DFT results

beta-Al2TiO5 in Cmcm, +0.75% biaxial strain in the (100) plane by HSE06 => theoretical band gap 4.8 eV
ordered LaPtI0.75Br0.25 in Cm, No. 8 by r2SCAN+D3(BJ) => mean distance from I to its 3 nearest neighbours 3.322 Å, mean distance from Br to its 3 nearest neighbours 3.129 Å
InCuSnS3 in P2_1/m, No. 11 by PBEsol => volume 20 Å³/atom
Ga2AlN3 in Cmc2_1, No. 36 by PBEsol => energy of formation -0.9 eV/atom
Ag2SiSe3 in P2_1/c, No. 14 by r2SCAN => lowest optical phonon at the zone centre (negative if imaginary) 27.37 cm⁻¹
CsRbKP in F-43m, No. 216 by PBEsol => lowest optical phonon at the zone centre (negative if imaginary) 61.95 cm⁻¹, birefringence (extraordinary less ordinary index) 0.000
ZrTaSeTe3 in P3m1, +1% biaxial strain in the (0001) plane, other dimensions held by rVV10 (remark: without LO-TO splitting) => top optical phonon 233 cm-1
MoRu3Al2 in Cmmm, No. 65 by r2SCAN+SOC => energy of formation -0.5 eV/atom
Sc2AsTe in R-3m, No. 166 by HSE06 => lowest optical phonon at the zone centre (negative if imaginary) 123.6 cm⁻¹
Ru3Zn2Ge in P2/m, No. 10 by optB88-vdW => density of states within about 0.4 eV of the Fermi level 1.025 states/eV per atom
AuAs in P4/nmm, No. 129 by MS-PBEl (remark: doubtful) => density of states within about 0.2 eV of the Fermi level 0.283 states/eV per atom, mean Fermi velocity 6.913 10⁵ m/s
SrMn2F6 in P-31m, No. 162 by BEEF-vdW => volume 16 Å³/atom